r²SCAN+rVV10 predicts that La2Sc2CBi2 (space group I4/mmm) has a mean Bader atomic volume of lanthanum of 25.6 Å³, a mean Bader atomic volume of scandium of 11.7 Å³, a mean Bader atomic volume of carbon of 18.2 Å³ and a mean Bader atomic volume of bismuth of 42.8 Å³.
r²SCAN predicts that Ag2Ga (space group Cmc21) has a mean Bader atomic volume of silver of 17.8 Å³ and a mean Bader atomic volume of gallium of 15.2 Å³.